Simulation summary

transition-state theory on ωB97M-V//r2SCAN+rVV10 run on amorphous SiO2 surface with an OH density of 4.1 nm⁻², reaction O-H* + Ru(EtCp)(dmpd) → O-Ru(EtCp)* + Hdmpd (Ru(EtCp)(dmpd) = (2,4-dimethylpentadienyl)(ethylcyclopentadienyl)ruthenium) at a full inhibitor layer of trimethoxy(propyl)silane (bound by Si(nPr)(OMe)3 + H* → SiC5H13O2* + CH4O; 2.8 per nm²), less one molecule per cell,, supercell area 1.45 nm², p_gas = 10 Pa (remark: not checked against measurements; one patch of a glass that a learned potential made; the slab has a lower form; with estimated vibrations) finished: log10 of the net rate per site in s⁻¹, ignoring competing reactions (150 °C) = -8.5, log10 of the net rate per site in s⁻¹, ignoring competing reactions (250 °C) = -5.9, log10 of the net rate per site in s⁻¹, ignoring competing reactions (350 °C) = -4.3
transition-state theory on HSE06-D3(BJ)//r2SCAN+rVV10 run on a-Si3N4 with 4.3 NH2/nm² and 4.3 NH/nm², reaction MeSO3H → CH3SO3* + H* (MeSO3H = methanesulfonic acid), supercell area 1.16 nm², p_gas = 10 Pa (remark: r2SCAN+rVV10 missed its lab check on sticking probabilities; its edge-sharing tetrahedra may be unusually reactive; no saddle was found; one patch of a glass that a learned potential made; the product can fall back, so it assumes a further step that takes 1 s; the slab has a lower form) finished: log10 of the net rate per site in s⁻¹, ignoring competing reactions (150 °C) = 4.4, log10 of the net rate per site in s⁻¹, ignoring competing reactions (250 °C) = 4.1, log10 of the net rate per site in s⁻¹, ignoring competing reactions (350 °C) = 1.6, log10 of the net rate per site in s⁻¹, ignoring competing reactions (450 °C) = -0.5